Computed values

| Crystal | Symmetry | Functional | Range-separation parameter μ [Å⁻¹] |
|---|---|---|---|
| TiSn2O6 | P42/mnm | a fit to the RPA's screening (on r²SCAN's bands) | 1.42 |
| CaSn3S4 | Pm | a fit to the RPA's screening (on r²SCAN's bands) | 1.22 |
| Zn2Sn2Sb3P | C2 | a fit to the RPA's screening (on r²SCAN's bands) | 1.14 |
| SrPbSe2 | P4/mmm | a fit to the RPA's screening (on r²SCAN's bands) | 1.16 |
| Ga2AlN3 | Imm2 | a fit to the RPA's screening (on r²SCAN's bands) | 1.41 |
| InSbSe3 | Pnma | a fit to the RPA's screening (on r²SCAN's bands) | 1.19 |
| Ga2Se3 | P61 | a fit to the RPA's screening (on r²SCAN's bands) | 1.19 |
| PrIO5 | C2/c | a fit to the RPA's screening (on r²SCAN's bands) | 1.33 |